Relaxed structures from a DFT study of interstitial C near the interface of amorphous HfO2 on amorphous InGaZn4O7

They can include metastable forms and reference structures, such as a clean host or a free molecule. Learned potentials proposed many of the starting structures, and made any amorphous part.

A periodic cell (CGa11Hf40In11O157Zn44, charge +4), relaxed in r2SCAN:
264
Lattice="11 0 0 0 11 0 0 0 26.5684" pbc="T T T"
O 4.485 8.652 0.088
O 10.905 6.724 0.44
O 2.997 6.498 0.543
In 1.595 2.57 0.859
Zn 7.144 7.182 0.932
O 6.829 9.056 0.989
O 1.903 10.051 1.137
O 6.01 5.57 1.17
Zn 0.112 10.992 1.19
Zn 2.873 8.403 1.333
Zn 5.874 2.035 1.539
O 1.4 4.524 1.453
O 5.347 0.118 1.567
O 9.743 8.598 1.624
In 7.773 10.733 1.746
Zn 9.813 5.981 1.779
Zn 4.304 6.018 1.926
Zn 3.404 0.105 1.985
O 10.961 1.778 2.101
C 10.098 9.576 2.272
O 7.823 1.677 2.351
O 2.756 1.906 2.473
Zn 5.509 9.136 2.539
O 8.087 6.59 2.585
O 9.166 4.303 2.685
Zn 6.912 4.856 2.732
Ga 9.376 2.51 2.814
O 5.565 3.462 2.777
O 4.176 7.83 2.808
Zn 1.447 5.15 3.237
O 3.409 5.474 3.603
O 10.988 6.421 3.603
O 10.354 9.457 3.608
Zn 1.075 1.901 3.733
O 6.951 9.992 3.683
In 3.771 3.309 3.773
O 3.898 10.557 3.893
Zn 5.63 0.277 4.391
In 8.973 5.79 4.377
O 2.103 8.387 4.438
O 1.75 3.567 4.485
O 9.929 2.011 4.57
Ga 3.577 7.105 4.57
Ga 0.333 7.944 4.56
O 7.093 4.886 4.702
Zn 10.121 0.116 4.82
O 4.968 2.062 5.039
Zn 7.813 8.998 5.046
O 1.212 0.345 5.071
Ga 2.663 10.051 5.097
Zn 6.357 3.327 5.44
O 5.036 7.451 5.641
O 8.154 7.293 5.723
Zn 1.033 4.756 5.959
O 10.022 5.045 6.008
O 8.839 10.402 6.067
Zn 9.546 3.129 6.204
Zn 6.412 6.139 6.185
O 2.359 6.181 6.241
O 10.938 8.036 6.336
O 5.986 10.849 6.375
Ga 1.163 1.436 6.628
O 7.733 2.454 6.738
Zn 4.653 1.327 6.793
O 5.283 4.513 6.848
Zn 5.258 9.002 6.796
O 3.236 9.503 6.808
O 0.468 3.085 6.938
Ga 7.649 0.556 6.954
O 2.819 1.135 7.355
In 9.418 6.673 7.406
Zn 10.333 9.611 7.395
Zn 3.655 5.327 7.493
Zn 1.99 7.717 7.49
O 10.955 0.457 7.628
O 7.558 5.582 7.959
O 6.321 8.371 8.34
In 6.526 3.693 8.42
Ga 2.625 10.492 8.421
O 5.189 2.042 8.511
O 1.294 9.182 8.64
O 7.68 0.302 8.745
O 10.684 5.649 8.745
O 9.4 8.451 8.712
Zn 0.614 3.95 8.75
O 3.445 6.958 8.835
O 2.585 4.187 8.875
Zn 3.271 2.392 9.215
Ga 0.181 0.985 9.402
Zn 4.624 8.378 9.476
Zn 5.711 0.569 9.632
In 6.713 6.482 9.647
O 4.141 10.265 9.551
O 1.992 0.8 9.773
O 10.647 2.653 9.818
In 7.705 9.38 9.79
O 5.31 4.919 10.009
In 10.954 8.984 10.32
Zn 8.24 1.389 10.43
O 7.341 3.155 10.392
In 3.259 5.555 10.443
O 10.086 10.904 10.352
Ga 10.292 5.957 10.492
O 8.431 6.149 10.873
O 6.038 8.042 10.867
O 4.045 2.1 11.034
O 0.58 7.151 11.033
O 6.877 0.006 11.078
Zn 5.557 3.376 11.354
In 3.297 0.007 11.498
O 8.944 8.893 11.483
Zn 8.421 4.285 11.618
O 10.424 4.58 11.725
Zn 10.769 2.649 11.78
O 1.573 9.803 11.87
O 2.294 4.601 12.07
O 3.713 6.912 12.094
Zn 2.064 7.972 12.174
Zn 9.432 10.652 12.239
O 9.079 1.613 12.274
Zn 2.745 2.683 12.409
Zn 8.297 7.416 12.539
Ga 5.159 7.975 12.598
O 4.702 9.783 12.576
Zn 6.402 10.79 12.934
O 1.018 1.83 12.976
Zn 0.588 5.439 13.073
O 5.144 4.021 13.152
O 6.55 7.04 13.412
O 3.671 0.949 13.457
O 8.187 4.109 13.544
Zn 3.502 5.142 13.593
Zn 1.044 10.89 13.691
O 6.538 1.622 13.766
Ga 8.271 2.277 13.85
O 9.555 6.669 13.842
O 1.389 7.119 13.766
O 10.222 9.987 13.877
Zn 6.488 5.095 13.951
Zn 10.738 8.127 14.294
O 7.175 9.594 14.274
O 2.97 3.213 14.38
O 10.954 4.263 14.622
Zn 4.09 10.278 14.568
Hf 4.825 2.252 14.682
O 4.531 8.241 14.69
O 2.197 9.743 14.848
Hf 1.152 2.695 14.996
O 9.324 1.518 15.157
Hf 9.287 5.25 15.284
O 3.13 5.771 15.419
Hf 2.591 7.725 15.385
Hf 8.751 10.324 15.369
Hf 6.542 7.841 15.518
O 0.983 0.867 15.638
O 7.278 5.888 15.591
O 4.777 0.672 15.986
O 5.137 3.771 16.024
O 0.646 8 16.12
O 8.503 8.333 16.092
O 8.221 3.751 16.209
O 7.545 0.465 16.536
O 10.24 10.018 16.677
O 1.889 3.301 16.809
Hf 1.326 10.26 16.857
O 5.396 6.561 16.991
O 5.897 9.093 17.009
Hf 3.424 4.649 17.103
O 9.832 5.983 17.078
Hf 8.761 2.06 17.184
O 2.913 8.755 17.155
Hf 6.633 4.715 17.348
Hf 10.135 7.977 17.464
Hf 5.854 0.054 17.653
O 1.987 0.634 18.126
O 10.286 3.455 18.059
Hf 4.489 7.926 18.163
O 10.188 0.993 18.289
O 7.277 2.849 18.304
O 3.002 6.224 18.325
Hf 0.97 2.263 18.516
O 4.925 4.268 18.48
O 0.387 9.324 18.641
O 7.728 5.836 18.739
O 8.786 8.628 18.902
O 7.506 0.233 19.005
O 4.692 9.884 18.957
O 5.13 1.476 19.205
O 2.346 3.771 19.22
Hf 9.627 5.09 19.153
O 0.259 6.715 19.218
Hf 9.375 10.556 19.574
O 5.645 7.387 19.799
Hf 4.225 3.207 20.05
Hf 1.861 5.651 20.052
Hf 7.691 7.579 20.205
Hf 7.234 1.971 20.26
O 8.679 3.617 20.361
Hf 1.129 8.81 20.381
O 0.654 1.949 20.518
Hf 4.402 10.965 20.581
O 10.981 4.629 20.731
O 2.764 7.541 20.653
O 9.006 1.119 20.807
O 2.45 10.281 20.807
O 9.022 6.349 20.926
O 5.94 3.393 21.085
O 10.901 10.33 21.067
O 3.386 1.671 21.212
O 3.612 4.943 21.192
O 8.417 9.489 21.294
O 6.215 0.521 21.449
Hf 10.039 2.725 21.554
Hf 4.728 7.336 21.634
O 4.857 9.395 21.812
Hf 1.612 0.786 21.939
O 0.076 7.914 21.984
O 6.801 7.885 22.104
O 1.478 5.856 22.282
Hf 10.287 5.87 22.424
Hf 6.752 9.948 22.582
O 7.922 2.514 22.686
O 5.752 5.852 22.671
O 1.702 3.036 22.867
Hf 6.543 4.012 22.937
Hf 10.034 9.833 22.918
O 10.812 1.117 22.989
Hf 2.926 4.489 23.063
O 10.348 3.921 23.2
O 1.287 9.73 23.249
O 8.299 5.415 23.449
O 3.688 7.561 23.369
Hf 1.657 7.664 23.407
O 4.635 3.412 23.613
O 8.357 10.818 23.564
O 9.021 8.134 23.716
O 2.362 0.896 23.946
Hf 7.168 7.05 24.029
O 5.742 0.683 24.351
O 0.092 6.643 24.395
Hf 0.503 2.432 24.523
O 6.221 8.933 24.469
Hf 7.787 1.438 24.617
O 2.613 5.706 24.673
Zn 9.11 4.097 24.831
Hf 4.059 1.854 24.898
O 7.136 3.507 24.963
O 9.531 2.123 25.146
O 5.673 6.136 25.215
O 10.648 9.709 25.193
O 2.112 8.335 25.314
Hf 1.781 10.376 25.265
Hf 3.995 7.211 25.405
O 2.38 3.071 25.525
Hf 9.954 7.882 25.575
O 10.961 4.085 25.723
O 3.711 0.067 25.904
O 8.196 6.991 25.89
Hf 5.653 10.227 26.025
O 0.798 0.988 26.166
Zn 5.862 4.402 26.158
Hf 1.266 5.499 26.234
O 7.417 0.35 26.318
O 5.002 2.694 26.49

A periodic cell (CGa11Hf40In11O157Zn44, charge +4), relaxed in r2SCAN:
264
Lattice="11 0 0 0 11 0 0 0 26.5684" pbc="T T T"
O 4.325 8.601 0.134
O 10.897 6.941 0.509
O 2.917 6.419 0.685
In 1.337 2.395 0.848
O 9.679 9.315 0.901
O 6.689 8.896 0.991
O 1.879 9.99 1.132
Zn 7.291 7.088 1.215
O 6.14 5.562 1.365
Zn 5.87 1.732 1.458
O 1.266 4.38 1.49
Zn 2.852 8.354 1.497
O 5.112 10.948 1.506
In 7.971 10.385 1.677
Zn 0.11 10.407 1.779
Zn 4.399 5.961 2.025
Zn 3.288 0.074 2.121
O 10.783 1.388 2.078
Zn 10.111 7.701 2.171
O 7.742 1.343 2.361
O 5.279 3.255 2.41
O 2.534 1.811 2.487
Zn 5.448 9.127 2.582
O 8.857 4.054 2.722
Zn 6.88 4.288 2.687
Ga 9.237 2.283 2.817
O 8.374 7.25 2.864
O 4.158 7.768 2.866
Zn 1.418 5.149 3.223
O 3.405 5.39 3.624
O 0.077 6.533 3.604
O 10.55 9.377 3.615
O 6.971 9.919 3.62
In 3.685 3.196 3.697
Zn 0.927 1.856 3.759
O 3.959 10.555 3.951
In 8.976 5.668 4.155
Zn 5.741 0.272 4.362
O 1.681 3.529 4.444
O 2.195 8.368 4.541
O 9.939 1.87 4.553
O 7.011 4.872 4.59
Ga 3.565 7.008 4.645
Zn 7.968 8.686 4.636
Ga 0.4 8.028 4.664
Zn 10.144 10.93 4.747
O 5.005 2.078 4.975
O 1.266 0.303 5.107
Ga 2.73 10.042 5.162
Zn 6.357 3.352 5.492
O 8.223 7.168 5.694
O 5.052 7.399 5.661
Zn 1.041 4.706 5.925
O 10.04 4.976 5.86
O 8.842 10.301 6.025
Zn 9.56 3.079 6.13
Zn 6.472 6.116 6.108
O 2.383 6.126 6.235
O 5.986 10.863 6.35
O 0.038 7.985 6.458
Ga 1.167 1.379 6.643
Zn 4.663 1.339 6.741
O 7.759 2.408 6.702
Zn 5.343 8.993 6.717
Ga 7.686 0.489 6.88
O 0.46 3.031 6.938
O 5.326 4.502 6.871
O 3.296 9.489 6.863
In 9.465 6.587 7.317
Zn 10.227 9.589 7.347
O 2.844 1.137 7.37
Zn 3.691 5.308 7.477
Zn 1.982 7.698 7.5
O -0.001 0.379 7.674
O 7.626 5.513 7.952
O 6.347 8.346 8.304
In 6.573 3.66 8.41
Ga 2.669 10.474 8.436
O 5.219 2.03 8.486
O 7.717 0.274 8.697
Zn 0.635 3.905 8.73
O 10.682 5.591 8.727
O 9.398 8.401 8.706
O 1.399 9.136 8.749
O 3.463 6.924 8.826
O 2.6 4.17 8.864
Zn 3.304 2.378 9.184
Ga 0.228 0.954 9.425
Zn 4.635 8.366 9.392
Zn 5.781 0.532 9.542
O 4.209 10.265 9.548
In 6.736 6.463 9.571
In 7.708 9.354 9.748
O 2.037 0.785 9.789
O 10.727 2.627 9.88
O 5.333 4.915 10.001
In 10.91 8.948 10.253
Zn 8.284 1.394 10.376
O 7.368 3.146 10.399
In 3.281 5.514 10.417
O 10.103 10.893 10.366
Ga 10.278 5.923 10.464
O 6.068 8.021 10.811
O 8.422 6.135 10.866
O 4.021 2.157 11.032
O 0.543 7.138 11.035
O 6.929 0.014 11.052
Zn 5.563 3.374 11.326
In 3.369 0.054 11.462
O 8.92 8.88 11.47
Zn 8.41 4.293 11.637
Zn 10.815 2.664 11.836
O 10.416 4.592 11.764
O 1.63 9.856 11.889
O 2.282 4.618 12.094
O 3.711 6.915 12.065
Zn 2.082 7.999 12.058
Zn 9.342 10.658 12.188
O 9.099 1.658 12.254
Zn 2.76 2.706 12.484
Zn 8.234 7.399 12.494
Ga 5.164 8.002 12.479
O 4.699 9.785 12.538
Zn 6.363 10.817 12.885
Zn 0.62 5.53 13.032
O 5.144 4.045 13.124
O 0.999 1.87 13.179
O 3.737 1.027 13.434
O 6.47 7.071 13.423
Zn 3.545 5.233 13.525
Zn 1.029 10.879 13.52
O 8.181 4.174 13.595
O 6.553 1.637 13.741
O 1.357 7.275 13.698
Ga 8.263 2.327 13.792
O 10.187 10.088 13.837
O 9.488 6.764 13.862
Zn 6.441 5.101 14.052
Zn 10.694 8.225 14.216
O 7.129 9.656 14.279
O 3.008 3.288 14.508
Zn 4.054 10.383 14.585
Hf 4.855 2.291 14.662
O -0.001 4.415 14.681
O 4.463 8.4 14.754
O 2.081 10.07 14.996
O 9.258 1.58 15.14
Hf 1.165 2.86 15.1
Hf 9.279 5.355 15.292
O 3.137 5.961 15.307
Hf 2.522 7.891 15.328
Hf 8.711 10.448 15.33
Hf 6.479 7.936 15.466
O 7.278 6.004 15.641
O 5.288 3.888 15.918
O 4.778 0.75 16.026
O 0.587 8.043 16.055
O 8.418 8.476 16.112
O 0.74 1.375 16.319
O 8.268 3.866 16.288
O 7.542 0.526 16.615
O 10.236 10.145 16.584
O 1.931 3.583 16.907
Hf 3.54 4.828 16.942
O 5.289 6.489 17.025
O 5.837 9.061 17.035
Hf 1.29 10.418 16.957
O 9.846 6.131 17.106
Hf 8.812 2.127 17.174
O 2.844 8.772 17.18
Hf 10.043 8.176 17.327
Hf 6.648 4.752 17.377
Hf 5.817 0.01 17.644
O 10.216 3.565 18.218
Hf 4.383 7.887 18.189
O 2.986 6.171 18.348
O 2.053 0.626 18.354
O 10.084 1.052 18.399
Hf 0.954 2.287 18.39
O 7.34 2.855 18.37
O 4.887 4.169 18.408
O 0.369 9.355 18.574
O 7.74 5.857 18.778
O 8.842 8.648 18.99
O 4.648 9.826 18.985
O 7.415 0.115 19.07
Hf 9.705 5.315 19.091
O 5.092 1.411 19.179
O 2.208 3.688 19.414
O 0.328 6.744 19.372
Hf 9.319 10.631 19.603
O 5.654 7.403 19.809
Hf 4.112 3.138 19.966
Hf 1.905 5.565 20.146
Hf 7.107 1.887 20.184
Hf 7.664 7.643 20.259
Hf 1.08 8.649 20.275
O 0.577 1.942 20.497
O 2.814 7.54 20.555
Hf 4.331 10.905 20.577
O 10.831 4.589 20.758
O 2.416 10.1 20.839
O 8.886 1.155 20.907
O 5.785 3.232 21.034
O 8.28 3.652 20.984
O 8.987 6.392 20.954
O 10.89 10.271 21.014
O 3.268 1.571 21.115
O 3.698 5.018 21.125
O 8.363 9.547 21.409
O 6.13 0.485 21.46
Hf 10.037 2.696 21.572
Hf 4.718 7.372 21.614
Hf 1.527 0.661 21.769
O 0.004 7.859 21.968
O 4.769 9.411 21.973
O 6.742 7.919 22.165
O 1.468 5.851 22.28
Hf 10.276 5.806 22.426
Hf 6.871 4.076 22.5
O 5.696 5.807 22.644
Hf 9.969 9.551 22.735
Hf 6.567 10.038 22.766
O 10.924 1.338 22.961
O 2.332 3.289 23.176
Hf 3.511 4.848 23.165
O 10.454 3.875 23.263
O 7.757 2.553 23.35
O 3.606 7.204 23.36
O 1.079 9.623 23.377
O 8.319 5.422 23.454
Hf 1.553 7.574 23.498
O 2.413 0.826 23.717
O 4.993 3.486 23.653
O 8.919 8.139 23.784
O 8.494 10.883 23.801
Hf 7.062 6.995 24.081
O 5.779 0.496 24.227
Hf 0.909 2.562 24.365
O 10.961 6.676 24.459
O 6.139 8.834 24.526
Hf 4.03 1.917 24.639
C 9.344 0.103 24.782
O 2.489 5.627 24.844
Zn 9.275 4.216 24.931
O 10.192 10.123 24.959
Hf 7.253 1.804 25.135
O 5.568 6.056 25.242
O 2.085 8.341 25.316
Hf 1.896 10.447 25.257
O 9.355 1.182 25.389
Hf 3.876 7.109 25.544
O 3.719 0.069 25.723
O 2.64 2.839 25.729
O 0.094 3.89 25.743
Hf 9.765 7.988 25.726
O 0.858 1.017 25.886
O 7.818 3.588 25.929
O 8.152 6.962 25.947
O 5.49 2.437 26.11
Hf 5.542 10.115 26.102
Zn 6.112 4.441 26.32
O 7.248 0.201 26.41
Hf 1.149 5.527 26.429

A periodic cell (CGa11Hf40In11O157Zn44, charge +4), relaxed in r2SCAN:
264
Lattice="11 0 0 0 11 0 0 0 26.5684" pbc="T T T"
Hf 1.179 5.787 0.052
O 4.328 8.638 0.282
O 10.918 7.178 0.608
In 1.226 2.544 0.749
O 2.982 6.527 0.702
O 9.677 9.463 0.926
O 6.704 8.939 1.009
O 6.158 5.562 1.223
Zn 7.302 7.118 1.203
Zn 5.893 1.803 1.381
O 1.905 9.948 1.432
O 5.137 0.003 1.516
O 1.247 4.509 1.552
Zn 2.911 8.383 1.711
In 7.955 10.47 1.655
Zn 0.144 10.433 1.882
O 10.772 1.495 2.007
Zn 4.472 5.955 2.049
Zn 3.297 0.164 2.107
Zn 10.057 7.848 2.238
O 7.726 1.425 2.32
O 2.497 1.915 2.37
O 5.275 3.317 2.372
Zn 5.494 9.166 2.619
O 8.852 4.123 2.695
Zn 6.878 4.346 2.653
Ga 9.223 2.352 2.788
O 8.343 7.283 2.862
O 4.29 7.737 2.957
Zn 1.416 5.193 3.32
O 3.415 5.409 3.624
O 0.06 6.57 3.636
O 7.007 9.996 3.632
Zn 0.934 1.903 3.697
In 3.679 3.218 3.654
O 10.506 9.394 3.683
O 3.974 10.606 3.944
In 8.971 5.719 4.155
Zn 5.751 0.33 4.355
O 9.937 1.916 4.513
O 1.693 3.537 4.468
O 2.215 8.385 4.504
O 6.993 4.927 4.566
Ga 3.591 7.009 4.685
Ga 0.419 8.049 4.693
Zn 7.998 8.777 4.683
Zn 10.142 10.991 4.775
O 5.003 2.125 4.953
O 1.269 0.352 5.068
Ga 2.733 10.072 5.132
Zn 6.346 3.407 5.479
O 8.234 7.218 5.696
O 5.036 7.407 5.751
O 10.028 5.005 5.859
Zn 1.034 4.726 5.953
O 8.839 10.343 6.041
Zn 9.55 3.11 6.118
Zn 6.487 6.153 6.127
O 2.381 6.148 6.233
O 5.974 10.904 6.349
O 0.06 8.013 6.484
Ga 1.173 1.42 6.614
Zn 4.654 1.392 6.724
O 7.75 2.445 6.684
Zn 5.329 9.042 6.732
O 3.272 9.526 6.845
Ga 7.671 0.532 6.884
O 0.443 3.057 6.942
O 5.316 4.522 6.873
In 9.461 6.619 7.324
O 2.84 1.178 7.357
Zn 10.233 9.618 7.358
Zn 3.693 5.346 7.496
Zn 1.981 7.726 7.517
O 0.012 0.408 7.649
O 7.607 5.553 7.945
O 6.34 8.391 8.313
In 6.552 3.694 8.417
Ga 2.655 10.513 8.422
O 5.205 2.059 8.48
O 7.709 0.315 8.696
Zn 0.627 3.927 8.743
O 10.673 5.613 8.724
O 9.392 8.43 8.705
O 3.451 6.95 8.835
O 1.395 9.172 8.755
O 2.588 4.207 8.875
Zn 3.293 2.412 9.185
Ga 0.214 0.983 9.407
Zn 4.619 8.397 9.399
Zn 5.758 0.56 9.537
O 4.189 10.295 9.54
In 6.718 6.499 9.571
In 7.701 9.39 9.747
O 2.022 0.819 9.778
O 10.711 2.649 9.881
O 5.319 4.947 10.011
In 10.908 8.978 10.257
O 10.094 10.916 10.347
Zn 8.256 1.423 10.37
O 7.338 3.174 10.399
In 3.266 5.541 10.445
Ga 10.271 5.949 10.461
O 8.412 6.161 10.85
O 6.048 8.051 10.814
O 6.902 0.036 11.042
O 3.997 2.193 11.035
O 0.534 7.163 11.029
Zn 5.532 3.406 11.347
In 3.341 0.082 11.457
O 8.914 8.91 11.466
Zn 8.4 4.315 11.617
Zn 10.794 2.676 11.844
O 10.402 4.608 11.752
O 1.601 9.879 11.897
O 2.268 4.642 12.121
O 3.684 6.943 12.068
Zn 2.062 8.021 12.068
O 9.068 1.674 12.232
Zn 9.345 10.689 12.178
Zn 2.714 2.716 12.491
Zn 8.228 7.421 12.474
Ga 5.133 8.024 12.477
O 4.664 9.809 12.536
Zn 6.319 10.855 12.871
Zn 0.594 5.527 13.036
O 0.955 1.899 13.211
O 5.109 4.077 13.156
O 3.692 1.047 13.426
O 6.463 7.087 13.389
Zn 1.016 10.916 13.534
O 8.164 4.185 13.569
Zn 3.476 5.211 13.632
O 6.505 1.671 13.723
O 1.338 7.264 13.698
Ga 8.221 2.34 13.77
O 9.474 6.755 13.837
O 10.175 10.098 13.833
Zn 6.437 5.132 14.008
Zn 10.668 8.229 14.178
O 7.086 9.665 14.244
O 2.965 3.298 14.495
Zn 4.015 10.394 14.569
Hf 4.811 2.324 14.678
O 10.981 4.426 14.696
O 4.428 8.379 14.721
O 2.054 10.108 15.021
O 9.234 1.568 15.086
Hf 1.146 2.891 15.159
Hf 9.249 5.354 15.283
Hf 2.495 7.889 15.325
Hf 8.67 10.457 15.29
O 3.06 5.952 15.438
Hf 6.473 7.934 15.411
O 7.239 5.986 15.622
O 4.743 0.746 15.992
O 5.191 3.859 16.002
O 0.544 8.123 16.02
O 8.405 8.452 16.027
O 8.259 3.843 16.26
O 0.638 1.409 16.355
O 7.521 0.548 16.569
O 10.123 10.184 16.63
O 1.952 3.571 16.973
O 5.262 6.449 17.037
O 5.842 9.071 16.966
Hf 1.201 10.421 16.953
Hf 8.856 2.107 17.129
Hf 3.518 4.88 17.137
O 9.831 6.116 17.092
O 2.812 8.727 17.173
Hf 9.99 8.147 17.28
Hf 6.639 4.699 17.379
Hf 5.795 0.03 17.599
Hf 4.42 7.919 18.118
O 10.239 3.566 18.184
O 2.007 0.616 18.325
O 7.346 2.788 18.319
O 10.069 1.071 18.454
Hf 0.945 2.286 18.469
O 4.902 4.17 18.517
O 3.047 6.257 18.592
O 0.281 9.313 18.552
O 7.731 5.77 18.755
O 8.785 8.549 18.935
O 4.626 9.84 18.901
O 7.382 0.044 19.007
Hf 9.696 5.263 19.11
O 5.08 1.421 19.17
O 0.35 6.674 19.381
O 2.239 3.714 19.499
Hf 9.296 10.54 19.513
O 5.619 7.456 19.814
Hf 7.096 1.802 20.111
Hf 4.143 3.143 20.098
Hf 7.633 7.665 20.305
Hf 0.939 8.567 20.298
Hf 1.859 5.497 20.362
Hf 4.242 10.877 20.508
O 0.551 1.926 20.593
O 2.319 10.047 20.635
O 8.396 3.566 20.846
O 10.847 4.627 20.805
O 8.829 1.014 20.886
O 3.195 1.529 21.047
O 8.875 6.322 20.984
O 10.775 10.145 20.968
O 5.872 3.164 21.094
O 2.546 7.448 21.087
O 3.782 5.065 21.292
O 8.284 9.457 21.306
O 6.055 0.414 21.395
Hf 4.657 7.356 21.586
Hf 9.959 2.5 21.721
Hf 1.453 0.492 21.758
O 4.586 9.357 21.902
O 0.005 7.659 21.957
O 6.654 7.957 22.244
Hf 7.156 4.019 22.432
Hf 10.213 5.826 22.434
O 5.955 5.74 22.505
O 1.406 5.519 22.59
Hf 6.469 10.036 22.746
Hf 9.703 9.99 22.784
O 10.722 0.903 22.877
O 8.244 2.542 23.226
O 1.133 9.553 23.17
O 3.105 3.247 23.265
O 10.579 3.811 23.287
Hf 1.642 7.52 23.318
Hf 4.281 4.894 23.373
O 3.746 7.019 23.416
O 2.562 0.657 23.535
O 8.435 5.417 23.532
O 8.1 10.909 23.578
O 5.61 3.359 23.744
O 8.888 8.29 23.836
Hf 7.135 7.03 24.09
O 5.652 0.422 24.202
Hf 1.44 3.909 24.154
Hf 4.06 1.836 24.6
O 0.075 6.826 24.556
O 5.88 8.641 24.661
Hf 7.368 1.578 24.869
Hf 1.932 10.379 24.945
Zn 9.378 3.997 24.986
O 2.569 5.432 24.958
O 10.39 10.188 25.013
O 5.493 5.847 25.065
O 2.319 8.375 25.104
C 10.428 0.415 25.533
O 9.539 1.254 25.533
O 2.413 2.666 25.601
Hf 4.008 7.231 25.568
O 3.629 0.054 25.743
Hf 9.777 8.111 25.714
O 7.837 3.361 25.813
O 0.19 4.136 25.812
O 8.168 7.024 25.945
O 0.613 0.67 26.029
O 5.447 2.339 26.072
Zn 6.19 4.286 26.248
Hf 5.505 10.141 26.154
O 7.261 0.193 26.331
